Simulation summary

With ωB97X-D3(BJ), we obtain for gaseous ReO2H (name: hydridodioxorhenium) (remark: a ground state's spin is unsure) a Re-O distance (center to ligand) of 1.693 Å, a Re-H distance of 1.686 Å, a H-Re-O angle of 114 degrees and a O-Re-O angle of 128 degrees.

Calculations on gaseous ReO⁺ (quintet, cation of: rhenium monoxide) with ωB97X-D3(BJ) (remark: a ground state's spin is unsure) yield a Re-O distance of 1.664 Å.

Calculations on gaseous ReOCl3⁻ (doublet, anion of: trichlorooxorhenium) with ωB97X-D3(BJ) yield a Re-O distance of 1.676 Å, a shortest Re-Cl distance (center to ligand) of 2.320 Å, a longest Re-Cl distance (center to ligand) of 2.345 Å, a smallest Cl-Re-Cl angle of 92 degrees, a largest Cl-Re-Cl angle of 121 degrees and a smallest Cl-Re-O angle of 115 degrees.

With ωB97X-D3(BJ), we obtain for gaseous ReOCl⁻ (doublet, anion of: chlorooxorhenium) a Re-O distance of 1.694 Å, a Re-Cl distance of 2.338 Å and a Cl-Re-O angle of 179 degrees.

Calculations on gaseous Re(O)Me⁺ (quartet, cation of: methyloxorhenium) with ωB97X-D3(BJ) (remark: a ground state's spin is unsure) yield a Re-O distance of 1.651 Å, a Re-C distance of 2.023 Å and a C-Re-O angle of 121 degrees.

Calculations on gaseous Re(OMe)⁻ (sextet, anion of: methoxorhenium) with ωB97X-D3(BJ) yield a Re-O distance of 2.045 Å.

With ωB97X-D3(BJ), we obtain for gaseous ReOF3 (name: trifluorooxorhenium) a Re-O distance of 1.660 Å, a shortest Re-F distance (center to ligand) of 1.863 Å, a longest Re-F distance (center to ligand) of 1.873 Å, a smallest F-Re-F angle of 88 degrees, a largest F-Re-F angle of 134 degrees and a smallest F-Re-O angle of 110 degrees.

Calculations on gaseous ReO2(NMe2) (name: (dimethylamido)dioxorhenium) with ωB97X-D3(BJ) yield a Re-O distance (center to ligand) of 1.689 Å, a Re-N distance of 1.876 Å, a N-Re-O angle of 120 degrees and a O-Re-O angle of 120 degrees.

With ωB97X-D3(BJ), we obtain for gaseous ReO2F2⁻ (singlet, anion of: difluorodioxorhenium) a Re-O distance (center to ligand) of 1.702 Å, a Re-F distance (center to ligand) of 1.939 Å, a F-Re-F angle of 78 degrees, a smallest F-Re-O angle of 97 degrees, a largest F-Re-O angle of 142 degrees and a O-Re-O angle of 109 degrees.

Calculations on gaseous Re(OH)2⁻ (quintet, anion of: dihydroxorhenium) with ωB97X-D3(BJ) yield a Re-O distance (center to ligand) of 2.012 Å and a O-Re-O angle of 176 degrees.

With ωB97X-D3(BJ), we obtain for gaseous ReOBr⁻ (doublet, anion of: bromooxorhenium) a Re-O distance of 1.691 Å, a Re-Br distance of 2.484 Å and a Br-Re-O angle of 171 degrees.